First-principles data

## interface between Hf2Cu and β-Ga2O3(100)
r²SCAN results
interface energy per unit area: -3.71 J/m^2

## interface between NiSi2 and Si(110), with segregated As
r²SCAN results
interface energy per unit area: 0.82 J/m^2

## interface between V3Si and Si(001), with segregated Ca
r²SCAN results
interface energy per unit area: 0.87 J/m^2

## interface between RhAs and 3C-SiC(110)
r²SCAN results
interface energy per unit area: 0.98 J/m^2